DFT results

| compound | space group | functional | remark | calculated energy gap [eV] | observed |
|---|---|---|---|---|---|
| berndtite (SnS$_{2}$) | P$\bar{3}$m1 | evGW0 | - | 2.69 | band gap = 2.2 eV (n-type) |
| Al6 B1 C6 Sc1 | R$\bar{3}$m | HSE06 | - | 1.30 | - |
| Mg1 Si2 Te6 Ti1 | R3 | G0W0 with spin-orbit coupling | - | 1.12 | - |
| K2TiCl4 | C2/c | r²SCAN+U | - | 2.17 | - |
| Ba3 S7 Th1 | Imm2 | HSE06 | - | 2.89 | - |
| Ca6 Hf1 O8 | Fm$\bar{3}$m | r2SCAN | - | 4.70 | - |
| O12 W3 Y2 | P2$_{1}$3 | HSE06 | - | 6.30 | - |
| As5 Ge2 Ir7 Ta6 | P1 | r2SCAN | - | 1.01 | - |
| Ag1 Al1 Po2 | I$\bar{4}$2d | HSE06 | without spin-orbit coupling | 0.59 | - |
| Ge1 O2 | I4/m | HSE06 | - | 4.38 | Ge1 O2 (rutile, P42/mnm): band gap = 4.6 eV |
| Sb1 Se2 | C2/m | r²SCAN+rVV10 | - | 0.96 | - |
| C14 Lu9 V6 | C2/m | r2SCAN | - | 0.00 | - |
| ordered LiCaSb$_{0.75}$As$_{0.25}$ | P$\bar{6}$2m | r²SCAN+rVV10 | - | 1.43 | - |
| Al1 C2 Pa1 | P3m1 | r2SCAN | - | 0.68 | - |
| Mo1 N2 Zr1 | Pnma | HSE06 | - | 0.00 | - |
| ordered Mg$_{0.75}$Zn$_{0.25}$Te | P3m1 | HSE06 | - | 1.13 | - |